Task: estimate the r²SCAN with half a core hole result for an O atom (neighbours Ga at 1.86 Å (which has 4 O), Ga at 1.86 Å (4 O), Zn at 2.06 Å (4 O); 2.3 Å from the defect) at an O vacancy (charge +2; the missing O was bonded to 1 In, 1 Ga and 1 Zn; nearest metals Ga at 2.3 Å, Zn at 2.4 Å, In at 2.5 Å, Ga at 2.7 Å and Zn at 3.2 Å) in amorphous In-Ga-Zn-O (In:Ga:Zn = 1:3:6) (remark: such values missed their lab check; a learned potential made the glass).
Answer: O K-edge NEXAFS onset shift referenced to the same atom without the defect 0.51 eV and O K-edge XAS spectral centroid relative to that of the same atom in the absence of the defect 0.23 eV

Q: What does r²SCAN with half a core hole give for an O atom (of a hydroxyl; neighbours Zn at 1.97 Å (which has 4 O), Zn at 2.05 Å (4 O), In at 2.23 Å (6 O); H at 0.988 Å; 0.99 Å from the defect) at interstitial H (charge +1; as a hydroxyl; nearest metals In at 2.3 Å, Zn at 2.4 Å, Zn at 2.4 Å, Ga at 2.7 Å and In at 2.8 Å) in non-crystalline InGaZnO4 formed by cooling at 3 kelvin per picosecond (remark: such values missed their lab check; a learned potential made the glass; includes a lasting rearrangement of the glass)?
A: The O K-edge NEXAFS onset shift referenced to the same atom without the defect is 2.33 eV and the O K-edge XAS spectral centroid relative to that of the same atom in the absence of the defect is 1.40 eV.